Simulation summary

formula  symmetry  case  theory  remark  result
a-InGaZnO (In:Ga:Zn = 2:3:1)  -  Ga atom (with a share of the trapped electrons; neighbours O at 1.86, 1.88 and 1.94 Å; nearest metal In at 3.07 Å; 1.67 Å from the defect) at an O vacancy (charge 0; the missing O was bonded to 2 In and 2 Ga; nearest metals Ga at 1.7 Å, In at 1.9 Å, Ga at 2.6 Å, In at 2.7 Å and Ga at 3.6 Å)  r²SCAN ΔSCF  not checked against measurements; a learned potential made the glass  Ga 2p chemical shift in binding energy, referenced to the average of all Ga sites in the defect-free film -1.04 eV
AlP (F-43m) with Zn on 1.56% of the Al sites (3.8×10²⁰ cm⁻³)  -  periodic array of neutral dopants, at the undoped r2SCAN lattice, no spin-orbit coupling  LAK on r²SCAN geometries  not checked against measurements  number of free holes per dopant atom 1
initially bare GaAs(110), after adsorbing 4.4 HBr per nm²  -  reaction HBr(g) → HBr(surface, split or whole), 1.35 nm² cell  RPBE//r²SCAN+rVV10  r2SCAN+rVV10 missed its lab check on metals  avg. reaction energy, zero to current coverage -0.90 eV; average reaction energy from 2.2 per nm² to this coverage -0.91 eV
N2H4 adsorbed on Ir(211) precovered with 1.6 (EtCp) per nm²  -  1.82 nm² cell  rev-vdW-DF2  this method missed its lab check on clean surfaces  adsorbate binding energy (negative = attractive) -1.64 eV
the reaction RhCl3* + H* → RhCl2* + HCl* on Al/Rh-terminated RhAl(110) precovered with 11.9 H per nm²  -  1.01 nm² cell  rev-vdW-DF2  this method missed its lab check on clean surfaces' barriers; it may split as it lands; the layer rearranges into a higher form than its reference, and a lower one may exist  reaction barrier referenced to the separately adsorbed reactants 1.70 eV
a 4-atom Sn cluster on Ag(111)  -  lowest heaped or upright form  r²SCAN+rVV10  -  smallest Sn-Sn separation within the cluster 2.91 Å; min. distance to a surface silver atom 2.76 Å; Bader charge transfer from the cluster to the support (positive when the cluster loses electrons) 0.44 e; sum of the Hirshfeld spin moments of the cluster atoms 0.0 μB; cluster adhesion energy referenced to the unrelaxed gas-phase cluster in its supported shape (positive means bound) 5.72 eV
missing As atom near the interface of a HfO2 film on GaAs(110)  -  7.1 Å into the GaAs from interface 1, the upper (110) face of GaAs against HfO2, at a site bonded to 4 Ga  r²SCAN  one site in one model; one charge is only metastable; the same calculation in HSE06 missed its lab check  trap energy E_T − E_V for the +3/+2 transition, with respect to the GaAs valence band -0.17 eV; trap energy E_T − E_V for the +3/+1 transition, with respect to the GaAs valence band -0.34 eV; trap energy E_T − E_V for the +2/+1 transition, with respect to the GaAs valence band -0.50 eV
tantalum nitride Ta5N6  P63/mcm  fluorine interstitial migration, at the highest saddle for diffusion along [001], F next to 3 Ta and 6 N  r²SCAN  the real crystal is probably full of vacancies, unlike this ideal one  closest F-Ta contact 1.91 Å; closest F-N contact 2.31 Å; distance between the F atom and the closest Ta site of the perfect lattice 1.68 Å; site-to-site distance d for the F jump 5.35 Å
amorphous SiO2 with 2.1 OSiMe3 and 2.1 OH per nm²  -  etch step (*O)3Si(OH) + HF(g) + NH3(g) → (*O)2SiF(OH) + *OH + NH3(g) (HF breaking the Si-O back bond, with NH3 as the proton's relay), at the Si that starts bonded to O at 1.60, O at 1.61, O at 1.62 and O at 1.65 Å, whose 1.61 Å bond breaks, 1.45 nm² cell  RPBE//r²SCAN+rVV10  not checked against measurements; a better way to the gas may need less; one patch of a glass that a learned potential made; one site of one small amorphous model  energy required to desorb the volatile reaction product 0.23 eV
monoclinic HfO2(001) after amination, with bridge-bonded NH2 at 3.8 nm⁻² and bridge-bonded OH at 3.8 nm⁻²  -  surface N atom (bonded to 2 H, and to O of the adsorbate; 1.2 Å above the adsorbate-free surface's top heavy atom) beside reacted atomic O (turned into H2NO (with NH2 from the slab, on Hf)), coverage 0.95 per nm²  PBEsol ΔSCF on r²SCAN+rVV10 geometries  its lab check passed, but had no case like this; the surface is metastable, as it has a lower form; other products may be lower  N 1s binding energy (referenced to the vacuum level of the adsorbate-free surface, calibrated to one measured line) 404.65 eV
vacancy-compensated Y-doped Pca2₁ HfO2, Y on 12.5% of cation sites and vacancies on 3.12% of O sites  -  (001) film at +2% biaxial strain, one quasi-random Hf28Y4O62 cell  GGA-PBEsol  not checked against measurements  calculated band-gap energy (counting any defect levels) 3.8 eV
InN(11-20) surface without adsorbates  -  reaction GaH(g) → GaH* (adsorption of a growth species), 1.40 nm² cell  RPBE//r²SCAN+rVV10  not checked against measurements  ΔE_ads (negative when energetically favorable) -1.93 eV
MgAl2O4 spinel  Fd-3m  Ta on Al's site  r²SCAN with HSE06 band edges  spin-orbit coupling matters here, and is left out; less sure for a partly filled d or f shell; the host's gap may be too narrow  E(+/2+) - E_VBM 4.18 eV; E_CBM - E(+/2+) 3.00 eV; E(0/+) - E_VBM 5.24 eV; E_CBM - E(0/+) 1.94 eV; E(-/0) - E_VBM 6.18 eV; E_CBM - E(-/0) 1.00 eV
amorphous InGaZnO4  -  O atom (of a hydroxyl; neighbours Ga at 1.88 Å (which has 4 O), In at 2.23 Å (6 O); H at 0.992 Å; 0.99 Å from the defect) at interstitial H (charge +1; as a hydroxyl; nearest metals Ga at 2.5 Å, Ga at 2.5 Å, In at 2.8 Å, In at 2.8 Å and Ga at 3.2 Å)  r²SCAN  such values missed their lab check; a learned potential made the glass; includes a lasting rearrangement of the glass  ¹⁷O QCC (C_Q) 6.53 MHz; electric-field-gradient (EFG) asymmetry η 0.50
gaseous GaH2(NEt2)  -  name: (diethylamido)dihydridogallium  G0W0@ωB97X-D3(BJ)//ωB97X-D3(BJ)  not checked against measurements  negative of the energy of occupied level 14 relative to vacuum, counted from the highest, degenerate levels grouped 20.8 eV; negative of the energy of occupied level 15 relative to vacuum, counted from the highest, degenerate levels grouped 22.8 eV; negative of the energy of occupied level 16 relative to vacuum, counted from the highest, degenerate levels grouped 24.2 eV; negative of the energy of occupied level 17 relative to vacuum, counted from the highest, degenerate levels grouped 25.8 eV; negative of the energy of occupied level 18 relative to vacuum, counted from the highest, degenerate levels grouped 27.5 eV
solid Ca(C13H22N)2 (C13H22N has SMILES Cc1c(C)c(CCN(C)C)[c-](C)c1C)  -  molecular crystal, space group R-3c, 6 formula units per primitive cell, hypothetical packing copied from the Ba analogue  r²SCAN+rVV10//rev-vdW-DF2  the same calculation in rev-vdW-DF2 missed its lab check on differences between like compounds  electronic sublimation energy (no vibrational corrections) 164.4 kJ/mol; sublimation enthalpy at 298 K, estimated as the static lattice energy magnitude minus 2RT 159.5 kJ/mol